{"formula": "Al5Ba5Sn", "sg": "P-6m2", "xc": "DFT-r2SCAN", "(ρλ)_max (worst transport axis) [×10⁻¹⁶ Ω m²]": 58.8}